DFT results

At the r2SCAN level, an O atom (bonded to 1 In and 2 Ga; 2.66 Å from the defect) at an O vacancy holding one H (charge -1; as H on metal; the missing O was bonded to 2 Ga and 1 Zn; nearest metals Ga at 2.0 Å, Ga at 2.2 Å, In at 2.6 Å, Zn at 2.6 Å and Ga at 3.3 Å) in a-InGaZnO4 at a low density of 5.24 g/cm³ (remark: not checked against measurements; a learned potential made the glass; it may ionize in a larger cell; metals trap two of the electrons, and in HSE06 such forms are almost never as stable as charge +1; without the cell's charged background, about 0.2 eV higher per unit of positive charge; with the core hole its sign may differ) shows an O 1s binding energy shift without final-state effects, relative to the O average in the defect-free film of 0.24 eV and a ΔE_B(O 1s, initial state) with respect to the same site in the defect-free cell of -0.04 eV.

According to r2SCAN, an O atom (bonded to 1 In and 2 Zn; to 1 In and 3 Zn without the defect; 2.73 Å from the defect) at an O vacancy (charge +2; the missing O was bonded to 1 In, 1 Ga and 2 Zn; nearest metals In at 2.2 Å, Zn at 2.6 Å, Zn at 2.8 Å, Ga at 2.9 Å and Zn at 3.0 Å) in amorphous mixed oxide of indium, gallium and zinc in the atomic proportions 5:1:6 (remark: not checked against measurements; a learned potential made the glass; the structure isn't a minimum in HSE06; without the cell's charged background, about 0.2 eV higher per unit of positive charge; with the core hole its sign may differ) has an O 1s binding energy shift without final-state effects, relative to the O average in the defect-free film of -0.26 eV and a ΔE_B(O 1s, initial state) with respect to the same site in the defect-free cell of -0.23 eV.

According to r2SCAN, an O atom (bonded to 3 Ga; 3.71 Å from the defect) at interstitial H (charge -1; as a hydroxyl; nearest metals Ga at 2.3 Å, Zn at 2.4 Å, Ga at 2.5 Å, Ga at 2.6 Å and Ga at 2.7 Å) in a-Ga-Zn-O (cation ratio Ga:Zn = 5:1) (remark: not checked against measurements; a learned potential made the glass; metals trap two of the electrons, and in HSE06 such forms are almost never as stable as charge +1; includes a lasting rearrangement of the glass; without the cell's charged background, about 0.2 eV higher per unit of positive charge; with the core hole its sign may differ) has an O 1s binding energy shift without final-state effects, relative to the O average in the defect-free film of -0.39 eV and a ΔE_B(O 1s, initial state) with respect to the same site in the defect-free cell of 0.03 eV.